Within GGA-PBEsol, Ca₃STe₂(101̄0) surface in #194 (7.3 Å film) (remark: doubtful: the cells may differ in a second way, such as a distortion that only some of them made, so their differences needn't come from the stated change) is found to have a specific surface energy of 0.82 J m-2.
LiYCu₂P₂(101̄0) surface in #164 (6.8 Å film) was studied in r²SCAN, where its mean density of states in a window of roughly ±0.2 eV centred on E_F equals 0.109 states/eV per atom.
The neutral C vacancy in Zr₂PbC MAX phase (32-atom cell, from the pure elements) was studied in HSE (remark: doubtful: it includes the strain energy of another functional's geometry), where its formation energy equals 3.39 eV.
Within DFT-LDA, a neutral P interstitial in GaAl6PAs6 in R3m (42-atom cell) (remark: doubtful) is found to have a net magnetic moment of the simulation cell (spin only) of 0.000 Bohr magnetons and a largest atomic spin magnetic moment of 0.000 Bohr magnetons.
Within GGA-PBEsol, RhPd₄ in #166 is found to have an elastic stiffness constant C33 of 354.1 GPa, an elastic stiffness constant C44 of 65.52 GPa, an isotropic Poisson ratio (VRH) of 0.352, a longitudinal sound velocity v_l (polycrystalline) of 5.088 km/s, a polycrystalline transverse sound velocity of 2.429 km/s and an elastic Debye temperature θ_D of 334.9 K.
A Bi substitutional on Si in LaW₂Si₂C in #123 (1 in 8) was studied in GGA-PBEsol, where its ΔE_sub equals 2.31 eV.
Cr₂HfVN₄(112̄0) surface in #160 (6.0 Å film) was studied in GGA-PBEsol, where its specific surface energy equals 2.10 J m-2.
Within r²SCAN, B substituting for Zn in Be3ZnSe4 in P-43m (1 in 8) is found to have a unit cell dimension a of 5.265 Å, an average distance from the impurity site to the 4 nearest atoms of 2.132 Å and a ΔV_atom/V_atom of -1.545 %.
Mg₂Cd₃S₄Se(0 1 0) surface in #44 (8.2 Å film) was studied in HSE, where its average distance from each atom to its closest neighbor equals 2.458 Å, its film thickness t from the outermost nuclear positions equals 6.694 Å and its smallest interatomic separation equals 2.377 Å.
W₅Mo₄(1 0 0) surface in #12 (4.7 Å film) was studied in EAM (force field), where its specific surface energy equals 2.90 J m-2.
A Ni substitutional on Fe in D019 Fe₃Ge (16.7% Ni) was studied in WC, where its mean density of states in a window of roughly ±0.4 eV centred on E_F equals 0.759 states/eV per atom, its spin polarization near E_F equals -27.96 %, its net magnetic moment of the simulation cell (spin only) equals 11.61 Bohr magnetons and its largest atomic spin magnetic moment equals 2.384 Bohr magnetons.
Bi₂SSeTe in #12 was studied in r²SCAN+D3(BJ), where its density equals 7.224 g/cm^3, its average distance from each atom to its closest neighbor equals 2.906 Å, its unit cell dimension a equals 20.15 Å, its unit-cell parameter b equals 4.173 Å, its c-axis length equals 7.217 Å and its conventional unit-cell parameter β equals 95.84 °.
The neutral Mo vacancy (site 5 of 8) in Mo₈P₅ in #6 (26-atom cell, Mo-rich) was studied in SG4 (remark: doubtful: it includes the strain energy of another functional's geometry), where its formation energy equals 1.80 eV.
Within vdW-DF2, the (100) surface of HfCrSi in Pnma (13.3 Å film) (remark: doubtful: it includes the strain energy of another functional's geometry) is found to have a specific surface energy of 2.44 J m-2.
Within MACE-MPA-0 (machine-learned potential), the (001) surface of SrMgZn in P4/nmm (8.0 Å film) is found to have a specific surface energy of 0.26 J m-2.
Neutral antisite Al on the Sb sublattice (site 7 of 8) in In₃Ga₄AlSb₈ in #8 (48-atom cell, from the pure elements) was studied in WC (remark: doubtful: it includes the strain energy of another functional's geometry), where its formation energy equals 1.65 eV.
The neutral Ge vacancy (site 2 of 9) in Ge₉Si₂C in #156 (48-atom cell, from the pure elements) was studied in HSE (remark: doubtful: it includes the strain energy of another functional's geometry), where its formation energy equals 3.35 eV.
Within HSE, the (110) surface of Y2PdGa in P4/mmm (7.4 Å film) is found to have a computed band gap of 0.00 eV.
Cd5HgS2Se4 in P3 was studied in r²SCAN+rVV10, where its enthalpy of formation equals -0.67 eV per atom.
The (100) surface of Sr2MnO3Cl in P4/nmm (9.6 Å film) was studied in HSE (remark: doubtful), where its computed band gap equals 1.08 eV.
A Mn substitutional on W in WMo₅Al₂ in #115 (1 in 4) was studied in r²SCAN, where its mean density of states in a window of roughly ±0.4 eV centred on E_F equals 0.458 states/eV per atom.
Sr₃Cu₂O₅ in #71 was studied in HSE, where its mean density of states in a window of roughly ±0.2 eV centred on E_F equals 0.156 states/eV per atom.
A (010) slab of Pd₈AgZn₂ (about 10 Å thick (on the ordered crystal's own axes), with Ni for the outermost Pd) was studied in GGA-PBEsol, where its average distance from each atom to its closest neighbor equals 2.513 Å and its thickness d from the bottommost to the topmost atom equals 9.774 Å.
A (001) film of GeO2 (about 10 Å thick, with S for the outermost O) was studied in r²SCAN, where its computed band gap equals 0.49 eV.
Within SOGGA, the neutral Sn vacancy (5-fold site) in Ba₂Mg₄Sn₃Ge in #115 (30-atom cell, from the pure elements) (remark: doubtful: it includes the strain energy of another functional's geometry) is found to have a formation energy of 1.88 eV.
BaAlSnH(112̄0) surface in #156 (4.6 Å film) was studied in HSE, where its computed direct band gap equals 1.109 eV.
Within rev-vdW-DF2, neutral antisite Pt on the As sublattice in YPt₅As in #123 (28-atom cell, from the pure elements) (remark: doubtful: it includes the strain energy of another functional's geometry) is found to have a formation energy of 1.62 eV.
Ti6CuSe2 in P-62m was studied in r²SCAN, where its enthalpy of formation equals -0.64 eV per atom.
Within r²SCAN, the neutral Te vacancy (next to 4 Zn) in MgZn₆Se₅Te₂ in #160 (42-atom cell, from the pure elements) is found to have a formation energy of 3.06 eV.
BaAuIn₃(1 0 0) surface in #107 (9.5 Å film) was studied in GGA-PBEsol, where its specific surface energy equals 0.73 J m-2.
Sr₃SeTe₂(0 0 1) surface in #71 (13.8 Å film) was studied in r²SCAN, where its ionisation energy equals 4.49 eV.
Fe₅Ir in #123 was studied in HSE, where its mean density of states in a window of roughly ±0.2 eV centred on E_F equals 0.371 states/eV per atom, its spin polarization near E_F equals -40.73 % and its largest atomic spin magnetic moment equals 3.323 Bohr magnetons.